Simulation summary

ZrTiGe2 in R-3m, (11-20) surface, 5.7 Å film; PBE; mean density of states in a window of roughly ±0.2 eV centred on EF: 0.790 states/eV per atom
tetragonal VBiO₄(100) in P4/nbm, No. 125, 5.6-Å-thick slab; r2SCAN+rVV10; surface formation energy: 0.36 J m⁻²
Ti4Ru5Ni in P4/mmm, Fe substituting for Ru (next to 4 Ni, 6 Ru and 4 Ti), 20% Fe; PBEsol; lattice parameter a: 3.040 angstrom; lattice parameter c: 14.62 angstrom; mean distance between the dopant and its 14 nearest neighbours: 2.701 angstrom; volume change per atom: -1.655 %
orthorhombic PdPtGeSi(100) in Pmn2₁, No. 31, 3.6-Å-thick slab; PBE; electron work function: 4.78 eV
trigonal ordered CdS₀.₁₂₅Se₀.₅Te₀.₃₇₅ in P3m1, No. 156, gold-on-cadmium substitution (site 7 of 8), 4.17% Au doping; PBE+D3(BJ); calculated energy gap between occupied and unoccupied states: 0.000 eV
orthorhombic LiBC₅ in Amm2, No. 38; PET-MAD-S 1.6 (machine-learned potential); formation energy from the elements: -0.22 eV atom⁻¹
CuPt-ordered In₀.₅Ga₀.₅As(11-20) in R3m, No. 160, 10.4-Å-thick slab; PBEsol+D3 (remark: doubtful: it includes the strain energy of another functional's geometry); surface formation energy: 0.76 J m⁻²
ordered YCI₀.₅Br₀.₅, neutral yttrium vacancy (site 1 of 2) in a sheet, 24-atom supercell; PBE; mean density of states in a window of roughly ±0.4 eV centred on EF: 0.220 states/eV per atom
HfZrS3Se in Pm, sheet, 2 layers; PET-MAD-S 1.6+D3(BJ) (machine-learned potential); cleavage energy Ecl: 0.35 J m⁻²
TaW3Se8 in P-6m2, neutral W vacancy (site 1 of 2), 36-atom cell; rev-vdW-DF2; mean density of states in a window of roughly ±0.4 eV centred on EF: 0.442 states/eV per atom
rhombohedral AgLi₃PCl(11-20) in R3m, No. 160, 14.2-Å-thick slab; r²SCAN; VBM depth below vacuum: 4.46 eV
In2AlSb2As in P3m1, (11-20) surface, 8.9 Å film; PBEsol; conduction band minimum below the vacuum level: 3.97 eV